First-principles data

Mg2AsI (R3m, no. 160), -1.5% uniaxial strain along [11-20] by SCAN => energy relative to the unstrained cell 0.999 meV/atom, uniaxial stress, positive in tension -0.665 GPa
ordered Ga0.5Al0.5Sb (Pm, no. 6), +1.6% uniaxial strain along [010], other dimensions held by CHGNet 0.3.0 (machine-learned potential) => energy relative to the unstrained cell 1.094 meV/atom, uniaxial stress, positive in tension 0.681 GPa
Mg3CdZn4O8 (Pm), +2.4% biaxial strain in the (001) plane by DFT-PBE => energy relative to the unstrained cell 7.366 meV/atom, mean in-plane stress, positive in tension 3.983 GPa
Si3CO8 (C2, no. 5), -0.75% biaxial strain in the (001) plane by MACE-MPA-0 (machine-learned potential) => energy relative to the unstrained cell 0.451 meV/atom, mean in-plane stress, positive in tension -0.790 GPa
NaAg2Br2I (P3m1, no. 156), +3% biaxial strain in the (11-20) plane, other dimensions held by SevenNet-0 (machine-learned potential) => energy relative to the unstrained cell 4.692 meV/atom, mean in-plane stress, positive in tension 0.708 GPa
ordered ZnS0.5Se0.5 (P3m1, no. 156), +2.4% biaxial strain in the (0001) plane, other dimensions held by Stillinger-Weber (force field) => energy relative to the unstrained cell 13.42 meV/atom, mean in-plane stress, positive in tension 4.029 GPa
lanthanum aluminium oxide (I4/mcm, no. 140), -1.5% uniaxial strain along [001] by DFT-PBE => energy relative to the unstrained cell 2.068 meV/atom, uniaxial stress, positive in tension -3.839 GPa
FeCoNi (Imm2, no. 44), -0.5% uniaxial strain along [010] by PET-OMat-S (machine-learned potential) => energy relative to the unstrained cell 0.086 meV/atom, uniaxial stress, positive in tension -0.510 GPa
ordered Mg0.5Zn0.5O (R-3m, no. 166), +2% uniaxial strain along [0001] by PBEsol+D3 => energy relative to the unstrained cell 3.383 meV/atom, uniaxial stress, positive in tension 5.721 GPa
ordered Ba0.5Sr0.5TiO3 (Pm, no. 6), +1.6% biaxial strain in the (100) plane by rigid-ion Morse (force field) (remark: doubtful) => energy relative to the unstrained cell 4.277 meV/atom, mean in-plane stress, positive in tension 3.349 GPa
ordered TiSe0.5S0.5 (Pmm2, no. 25), +3.6% biaxial strain in the (010) plane, other dimensions held by DFT (LDA) => energy relative to the unstrained cell 41.75 meV/atom, mean in-plane stress, positive in tension 11.70 GPa
aluminum orthotantalate (I4_1md, no. 109), +3% biaxial strain in the (001) plane by PET-OMat-S (machine-learned potential) => energy relative to the unstrained cell 20.24 meV/atom, mean in-plane stress, positive in tension 9.727 GPa
ordered Ga0.8Al0.2As (Imm2, no. 44), -1.5% uniaxial strain along [100] by SevenNet-0 (machine-learned potential) => energy relative to the unstrained cell 1.268 meV/atom, uniaxial stress, positive in tension -1.146 GPa
ordered Ba0.5Sr0.5HfO3 (P4/mmm, no. 123), +3% biaxial strain in the (001) plane by DFT-r2SCAN (remark: doubtful) => energy relative to the unstrained cell 28.59 meV/atom
ordered Cd1.5Mg0.5SnO4 (Pm, no. 6), -2% biaxial strain in the (100) plane by SevenNet-l3i5 (machine-learned potential) => energy relative to the unstrained cell 7.050 meV/atom, mean in-plane stress, positive in tension -4.519 GPa
ordered Ga0.5Al0.5As0.5Sb0.5 (P3m1, no. 156), +1% uniaxial strain along [1-100] by DFT-PBE => energy relative to the unstrained cell 0.559 meV/atom, uniaxial stress, positive in tension 0.765 GPa